Simulation summary

When tricarbonyl(trimethylenemethane)ruthenium adsorbed on a full inhibitor layer of butyl(dimethylamino)dimethylsilane (bound by SiMe2(nBu)(NMe2) + H* → SiC6H15* + C2H7N; 2.1 per nm²), less one molecule per cell, on amorphous SiO2 surface bearing 4.1 OH groups per nm² (in-plane cell area 1.45 nm²) is calculated with r2SCAN+rVV10 (remark: not checked against measurements; one patch of a glass that a learned potential made; the slab has a lower form), the energy change on adsorption of the intact molecule (negative if bound) is -0.68 eV.

When bis(tert-butylimido)bis(dimethylamido)molybdenum adsorbed on a full inhibitor layer of bis(dimethylamino)dimethylsilane (bound by SiMe2(NMe2)2 → SiC4H12N* + C2H6N*; 1.3 per nm²), less one molecule per cell, on W(110) (clean surface) (in-plane cell area 1.48 nm²) is calculated with rev-vdW-DF2//r2SCAN+rVV10 (remark: not checked against measurements), the energy change on adsorption of the intact molecule (negative if bound) is -0.92 eV.

When MoO2Cl2 adsorbed on a full inhibitor layer of bis(dimethylamino)dimethylsilane (bound by SiMe2(NMe2)2 + H* → SiC4H12N* + C2H7N; 1.8 per nm²), less one molecule per cell, on amorphous Al2O3 surface bearing 7.2 OH groups per nm² (in-plane cell area 1.11 nm²) is calculated with r2SCAN+rVV10 (remark: not checked against measurements; includes a rearrangement of the surface; one patch of a glass that a learned potential made; the slab has a lower form), the energy change on adsorption of the intact molecule (negative if bound) is -1.45 eV.

When HfCl4 adsorbed on a full inhibitor layer of butanal (bound by butanal → C4H8O*; 0.9 per nm²) on amorphous Si3N4 with 4.3 NH2 and 4.3 NH per nm² (1.16 nm² cell) is calculated with optB88-vdW//r2SCAN+rVV10 (remark: not checked against measurements; one patch of a glass that a learned potential made; the slab has a lower form), the energy change on adsorption of the intact molecule (negative if bound) is -1.86 eV.

We ran optB88-vdW//r2SCAN+rVV10 on tricarbonyl(2,3-dimethylbutadiene)ruthenium adsorbed on a full inhibitor layer of 3-hexyne (bound by hexyne → C6H9* + ½ H2; 3.2 per nm²) on Ru(0001) (clean surface) (in-plane cell area 1.57 nm²) (remark: not checked against measurements) and found that its energy change on adsorption of the intact molecule (negative if bound) is -0.57 eV.